Crystal; Case; Functional; Remark; Isotropic ²⁹Si hyperfine parameter A_iso [MHz]; Axial component b of the ²⁹Si hyperfine tensor (A∥ = a + 2b) [MHz]
elemental silicon-I; nearest-neighbor Se(Si)–V(Si) pair, charge 0, spin 1, about C3v symmetry, nucleus: Si with 3 Si at 2.35 to 2.37 Å, with the most spin, mean of 3 alike; HSE06 hybrid DFT; "the ground state is unsure; the isotropic part lacks core polarization"; -236; -18.4